crystal, space group, case, functional, remark, work function φ [eV]
PtAg3, -, "thin (010)-oriented layer, around 8 Å thick, {110} surface in the parent cubic setting, substitutional Cu on the outermost Ag sites", DFT-HSE06, -, 4.6
Mg3Ge2, P43212, "(101) surface, 9.9 Å film", r2SCAN+SOC, -, 3.9
SrMg2Rh2, "P4/mbm, No. 127", "(100) slab, t_film = 3.9 Å", DFT-r2SCAN, doubtful, 3.1
Sc4GaGeC2, "P-6m2, No. 187", "(11-20) slab, t_film = 6.5 Å", r2SCAN+SOC, -, 2.6
La3RhNi2Sn3, P-62m, "(10-10) surface, 12.8 Å film", DFT-PBEsol, -, 2.8
Ti5WRu4, "P4/mmm, No. 123", "(101) slab, t_film = 9.0 Å", DFT-PBEsol, -, 3.8
Nb2Ni, "I4/mcm, No. 140", "(100) slab, t_film = 12.3 Å", DFT-r2SCAN, -, 3.6
CoAl5, P-3m1, "(10-10) surface, 9.7 Å film", v2-sregTM, -, 4.2
MnIr3, "Pm-3m, No. 221", "(111) slab, t_film = 8.7 Å", DFT-r2SCAN, -, 5.1
Au6Cu5, "Immm, No. 71", "(001) slab, t_film = 11.8 Å", HSEsol, -, 4.9
PdCuGa, -, "(100) film, about 8 Å thick, with Ag for the outermost Cu", DFT-PBEsol, -, 4.5
CeRuSn, "C2/m, No. 12", "(010) slab, t_film = 4.8 Å", DFT-PBEsol, -, 4.0